Calculated properties

With WC, we obtain for the (10-10) surface of FeCo2Si6 [P-3m1] (13.0 Å film) (remark: doubtful) an average DOS within approximately ±0.2 eV of the Fermi level of 0.598 states/eV per atom.
Calculations on the (100) facet of Ni₂InBi intermetallic [Pmn2₁, orthorhombic] (8.0 Å thick) with GGA-PBEsol yield an average DOS within approximately ±0.2 eV of the Fermi level of 0.649 states/eV per atom.
Calculations on the (11-20) facet of hexagonal VB₂ (4.5 Å thick) with DFT-LDA yield an average DOS within approximately ±0.2 eV of the Fermi level of 0.520 states/eV per atom.
With rSCAN, we obtain for the (0001) facet of Pt₂Si₃ (platinum silicide) [P6₃/mmc, hexagonal] (12.0 Å thick) an average DOS within approximately ±0.2 eV of the Fermi level of 0.286 states/eV per atom.
Calculations on the (100) facet of TiSi (titanium silicide) [Cmmm, orthorhombic] (10.9 Å thick) with LDA (VWN) yield an average DOS within approximately ±0.2 eV of the Fermi level of 0.690 states/eV per atom.
Calculations on the (001) facet of HfTa₂Si₆ (hafnium tantalum silicide) [C222, orthorhombic] (13.3 Å thick) with GGA-PBEsol yield an average DOS within approximately ±0.2 eV of the Fermi level of 0.503 states/eV per atom.
With GGA-PBE, we obtain for the (010) facet of Ta₂AsP [Imm2, orthorhombic] (6.8 Å thick) an average DOS within approximately ±0.2 eV of the Fermi level of 0.514 states/eV per atom.
Calculations on the (110) facet of fct FePt (9.5 Å thick) with GGA-PBEsol yield an average DOS within approximately ±0.2 eV of the Fermi level of 0.855 states/eV per atom and a largest on-site spin moment of 3.067 Bohr magnetons.
With DFT-LDA, we obtain for the (001) surface of Co2Cu [C2/m] (11.3 Å film) an average DOS within approximately ±0.2 eV of the Fermi level of 0.947 states/eV per atom, a spin polarisation of the electronic states near the Fermi level of -64.45 % and a largest on-site spin moment of 1.746 Bohr magnetons.
With r²SCAN, we obtain for the (100) facet of TaWN₂ (tantalum tungsten nitride) [Imm2, orthorhombic] (5.8 Å thick) an average DOS within approximately ±0.2 eV of the Fermi level of 0.578 states/eV per atom.
Calculations on Mo₃Sn intermetallic [P6₃/mmc, hexagonal] with WC yield an average DOS within approximately ±0.2 eV of the Fermi level of 0.645 states/eV per atom.
With GGA-PBE, we obtain for the (110) facet of Hf₂RuNi intermetallic [Fm-3m, cubic] (6.8 Å thick) an average DOS within approximately ±0.2 eV of the Fermi level of 0.842 states/eV per atom.
With LDA (VWN), we obtain for the (110) facet of bcc Ta (7.0 Å thick) an average DOS within approximately ±0.2 eV of the Fermi level of 1.304 states/eV per atom.
With GGA-PBEsol, we obtain for the (010) surface of TiTaSi4 [Amm2] (7.1 Å film) an average DOS within approximately ±0.2 eV of the Fermi level of 0.478 states/eV per atom.
Calculations on the (110) facet of YAgIn intermetallic [I4mm, tetragonal] (9.9 Å thick) with GGA-PBE yield an average DOS within approximately ±0.2 eV of the Fermi level of 0.638 states/eV per atom.
With GGA-PBEsol, we obtain for the (001) surface of FeB-type HfSi [Pnma] (10.4 Å film) an average DOS within approximately ±0.2 eV of the Fermi level of 0.624 states/eV per atom.
Calculations on the (111) facet of VZn₃ intermetallic [Pm-3m, cubic] (6.5 Å thick) with AM05 yield an average DOS within approximately ±0.2 eV of the Fermi level of 1.343 states/eV per atom.
With GGA-PBE, we obtain for monoclinic CoGe [C2/m, monoclinic] (remark: doubtful: the average over energy may be far from the value at the Fermi level itself, and can even change the other way) an average DOS within approximately ±0.2 eV of the Fermi level of 0.554 states/eV per atom.
Calculations on the (10-10) facet of ScHf₅ intermetallic [P-62m, hexagonal] (19.1 Å thick) with r²SCAN yield an average DOS within approximately ±0.2 eV of the Fermi level of 0.654 states/eV per atom.
With GGA-PBEsol, we obtain for PtGe₂ (platinum germanide) [Pnnm, orthorhombic] an average DOS within approximately ±0.2 eV of the Fermi level of 0.352 states/eV per atom.
Calculations on Au with r²SCAN+SOC yield an average DOS within approximately ±0.2 eV of the Fermi level of 0.281 states/eV per atom and an average Fermi velocity of 13.67 10⁵ m/s.
Calculations on a nanosheet of PdNb₂S₆ (palladium niobium sulfide) [C2/m, monoclinic] (number of layers: 2) with DFT-LDA yield an average DOS within approximately ±0.2 eV of the Fermi level of 0.155 states/eV per atom.
Calculations on the (001) surface of CuZnS4 [P21/c] (5.9 Å film) with GGA-PBEsol yield an average DOS within approximately ±0.2 eV of the Fermi level of 0.343 states/eV per atom.
With GGA-PBE, we obtain for the (010) facet of VRuO₄ (vanadium ruthenium oxide) [Cmmm, orthorhombic] (10.0 Å thick) an average DOS within approximately ±0.2 eV of the Fermi level of 0.754 states/eV per atom.
Calculations on the (001) facet of IrPd₂NiGe₂ (iridium palladium nickel germanide) [P-4m2, tetragonal] (6.4 Å thick) with GGA-PBEsol yield an average DOS within approximately ±0.2 eV of the Fermi level of 0.707 states/eV per atom.
With GGA-PBEsol, we obtain for the (100) facet of ZrTiGe₂Si₂ [C2, monoclinic] (6.6 Å thick) an average DOS within approximately ±0.2 eV of the Fermi level of 0.584 states/eV per atom.
Calculations on the (101) facet of MnSn₂ intermetallic [I4/mcm, tetragonal] (10.3 Å thick) with DFT-LDA yield an average DOS within approximately ±0.2 eV of the Fermi level of 0.703 states/eV per atom, a spin polarisation of the electronic states near the Fermi level of -21.12 % and a largest on-site spin moment of 2.571 Bohr magnetons.
With PBEsol+D3(BJ), we obtain for the (001) surface of Cu2As [P4/nmm] (11.9 Å film) an average DOS within approximately ±0.2 eV of the Fermi level of 0.419 states/eV per atom.
With GGA-PBE, we obtain for the (110) facet of Li₂PtSb (lithium platinum antimonide) [F-43m, cubic] (18.0 Å thick) an average DOS within approximately ±0.2 eV of the Fermi level of 0.325 states/eV per atom.
Calculations on HfNbC₂ (hafnium niobium carbide) [R-3m, rhombohedral] with GGA-PBEsol yield an average DOS within approximately ±0.2 eV of the Fermi level of 0.309 states/eV per atom and an average Fermi velocity of 6.490 10⁵ m/s.
With r²SCAN, we obtain for the (11-20) facet of LiMoC₂ (lithium molybdenum carbide) [R-3m, rhombohedral] (7.7 Å thick) an average DOS within approximately ±0.2 eV of the Fermi level of 0.210 states/eV per atom.
With GGA-PBEsol, we obtain for the (11-20) surface of GeSiC [P3m1] (8.3 Å film) an average DOS within approximately ±0.2 eV of the Fermi level of 0.262 states/eV per atom.